compound & space group & case & theory & result \\
\hline
ZnFe5O9 & P21/c & - & r2SCAN+U & E_form -1.60 eV/atom \\
NaZn5S5I & Pca21 & - & r2SCANh & theoretical electronic band gap 3.54 eV \\
CsBa7Bi3Se3 & R3 & neutral vacancy on the Se sublattice (VSe) & r2SCAN+rVV10 & M_tot(with vacancy) − M_tot(pristine) 0.00 μB \\
Lu2Sc3O7 & C2/m & (31-1) surface & PBEsol & surface formation energy 1.23 J m⁻² \\
C14 LuMg2 & P63/mmc & - & r2SCAN & E_form -0.05 eV/atom \\
ordered Zr1.5Ti1.5W2S10(0001) surface & P3 & - & r2SCAN+rVV10 & surface formation energy 0.15 J m⁻² \\
FePt2Cd & P4/mmm & - & r2SCAN & elastic shear modulus 68 GPa; tensile modulus 182 GPa \\
PbNbF6 & R-3m & - & r2SCAN & E_form -2.97 eV/atom \\